tetragonal TiAl$_{3}$(112)/4H SiC(11-20) interface | r²SCAN+rVV10 (remark: this method failed a lab check: work of separation) | work of separation 3.00 J/m²
I-42d CuGaS2(110) on Pnma GeSe(001) | r²SCAN+rVV10 | work of separation 0.42 J/m² | shortest distance across 2.40 Å | interface dipole 0.81 eV
Fm-3m Rb2Se(110) on C2/m Ga2O3(100) | r²SCAN+rVV10 | work of separation 0.76 J/m² | shortest distance across 2.53 Å | interface dipole -1.77 eV
amorphous Ga0.9Dy0.1O1.5 on SiGe3 | r²SCAN with hybrid band edges (remark: a learned potential made the glass; this method failed its lab check; 4f levels left out) | electron barrier 0.419 eV | hole barrier 3.65 eV
1L-MoSSe (Se side down) in contact with Nb$_{2}$CS$_{2}$ | r²SCAN+rVV10 | unrelaxed work of separation 0.375 J/m² | spacing 3.198 Å | work function of the contact 5.783 eV | change of vacuum level on adding the sheet 0.316 eV
Si$_{0.5}$Ge$_{0.5}$/Ge(001) heterojunction with Cl incorporated interstitially at the interface, 1.55×10¹⁴/cm² | DFT-r2SCAN (remark: the alloy is an ordered stand-in) | energy relative to the main interface site (as an interstitial, in the interior of Ge) 0.18 eV | energy relative to the main interface site (as an interstitial, in the interface) 0.00 eV | energy relative to the main interface site (as an interstitial, in the interior of Si0.5Ge0.5) -0.01 eV
ZrO$_{2}$(111) (baddeleyite type) covered by CuAu(101) | r²SCAN+rVV10 (remark: this method failed a lab check: a work of adhesion's change between two substrates) | work of separation 0.84 J/m² | work of adhesion (at most twice the metal's surface energy) 0.84 J/m² | contact angle 114 degrees
amorphous Si$_{0.8}$Sc$_{0.2}$O$_{1.9}$ on a 4H-SiC substrate | r²SCAN with hybrid band edges (remark: a learned potential made the glass; this method failed a lab check: barrier for electrons) | electron barrier 2.886 eV
HfO$_{2}$(010) [Pbca]/α-W(100) interface | r²SCAN+rVV10 (remark: an idealized interface; this method failed its lab check) | inverse interface capacitance with relaxed ions -1.1 m²/F | added equivalent oxide thickness with relaxed ions -0.4 Å
cubic CaS(100)/rhombohedral SmSI(0001) heterostructure | r²SCAN+rVV10 with HSE06 band edges (remark: 4f levels left out) | valence offset (film less substrate) 1.39 eV | conduction offset (film less substrate) 1.61 eV
MnP-type PdSi(111) covered by Au(001) | r²SCAN+rVV10 | work of separation 2.30 J/m² | work of adhesion (at most twice the metal's surface energy) 2.30 J/m² | contact angle 49 degrees | spacing 1.74 Å
crystalline Tc on amorphous HfO2 with 7 O/nm² between them | DFT-r2SCAN (remark: a learned potential made the glass; this method failed its lab check) | effective work function 4.879 eV
Ir on BeTe(110) | DFT-r2SCAN | interface energy 1.33 J/m²
cubic ZnSe(110)/pyrochlore-type La$_{2}$Zr$_{2}$O$_{7}$(110) interface | r²SCAN+rVV10 | work of separation 0.71 J/m² | shortest distance across 1.96 Å | interface dipole 1.59 eV
largely disordered Ca on amorphous ZrO$_{2}$, with 7 interfacial O atoms per nm² | DFT-r2SCAN (remark: a learned potential made the glass) | work function of the parted electrode 3.109 eV
amorphous Si0.6Hf0.4O1.45N0.36 on monolayer WS2 | r²SCAN with hybrid band edges (remark: a learned potential made the glass; this method failed its lab check) | electron barrier 1.906 eV | hole barrier 2.307 eV